Simulation summary

Calculations on H-doped 180° (010) domain wall (H on the O site) in the polar orthorhombic Pca2_1 phase of HfO₂ (tetragonal order parameter of equal sign on both sides, polar layers in registry, charge q = +1, defect at (0.25, 0.25, 0.25) referred to the nonpolar parent cell, O site (CN 4), 53 Å² of wall per defect, wall moves by O shifting within its tetrahedral cation cage) with LDA on r2SCAN+rVV10 geometries (remark: not checked against measurements; uncorrected for its images' field, which can attract the wall; may be far too low, as this method favours a form midway through the step) yield a ΔE‡ of the domain-wall step through the defect, easier direction of 0.066 eV and an energy barrier for the DW to step through the point defect, hard direction of motion of 0.428 eV.